DFT results

Task: estimate the transition-state theory with Eckart tunneling on PW6B95-D3(BJ)//ωB97X-D3(BJ) result for the gas-phase protolysis TaBr2F3 + HF → TaBrF4 + HBr (remark: the same calculation in ωB97M-V missed its lab check on rates; overstated, as the saddle lies below the reactants).
Answer: log10 of the rate constant in cm³ molecule⁻¹ s⁻¹ (100 °C, high-pressure limit) -13.0, log10 of the rate constant in cm³ molecule⁻¹ s⁻¹ (200 °C, high-pressure limit) -13.0, log10 of the rate constant in cm³ molecule⁻¹ s⁻¹ (300 °C, high-pressure limit) -13.0 and log10 of the rate constant in cm³ molecule⁻¹ s⁻¹ (400 °C, high-pressure limit) -13.0

Q: What does transition-state theory with Eckart tunneling on ωB97M-V//ωB97X-D3(BJ) give for the gas-phase ligand exchange Ni(acac)2 + SiH3N(CH3)2 → Ni(N(CH3)2)(acac) + SiH3OC(CH3)(CHC(CH3)(O)) (acac: acetylacetonate) (remark: not checked against measurements; a ground state's spin is unsure; a far lower saddle may exist)?
A: The log10 of the rate constant in cm³ molecule⁻¹ s⁻¹ (100 °C, high-pressure limit) is -26.3, the log10 of the rate constant in cm³ molecule⁻¹ s⁻¹ (200 °C, high-pressure limit) is -22.8, the log10 of the rate constant in cm³ molecule⁻¹ s⁻¹ (300 °C, high-pressure limit) is -21.5 and the log10 of the rate constant in cm³ molecule⁻¹ s⁻¹ (400 °C, high-pressure limit) is -20.8.

Task: estimate the transition-state theory with Eckart tunneling on PW6B95-D3(BJ)//ωB97X-D3(BJ) result for the gas-phase protolysis Al(CH3CH(CH3)O)(CH3O)(CH3) + CH3OH → Al(CH3CH(CH3)O)(CH3O)2 + CH4 (remark: the same calculation in ωB97M-V missed its lab check on rates; overstated, as the saddle lies below the reactants).
Answer: log10 of the rate constant in cm³ molecule⁻¹ s⁻¹ (100 °C, high-pressure limit) -13.9, log10 of the rate constant in cm³ molecule⁻¹ s⁻¹ (200 °C, high-pressure limit) -14.1, log10 of the rate constant in cm³ molecule⁻¹ s⁻¹ (300 °C, high-pressure limit) -14.2 and log10 of the rate constant in cm³ molecule⁻¹ s⁻¹ (400 °C, high-pressure limit) -14.3

Task: estimate the transition-state theory with Eckart tunneling on ωB97M-V//ωB97X-D3(BJ) result for the oxidative addition reaction Ni(PF3)3 + CH3CH2I → Ni(C2H5)I(PF3)3 in the gas phase (remark: this method missed its lab check on rates; may be far slower at low pressure; backside and radical paths weren't searched).
Answer: log10 of the rate constant in cm³ molecule⁻¹ s⁻¹ (100 °C, high-pressure limit) -24.6, log10 of the rate constant in cm³ molecule⁻¹ s⁻¹ (200 °C, high-pressure limit) -22.7, log10 of the rate constant in cm³ molecule⁻¹ s⁻¹ (300 °C, high-pressure limit) -21.4 and log10 of the rate constant in cm³ molecule⁻¹ s⁻¹ (400 °C, high-pressure limit) -20.5